Computed values

HSE06 hybrid DFT gives SrCaScCuO6 (space group F-43m, no. 216) (remark: doubtful: it includes the strain energy of another functional's geometry) an energy of mixing from Sr2ScCuO6 and Ca2ScCuO6 in the Fm-3m structure of 3.299 meV/atom.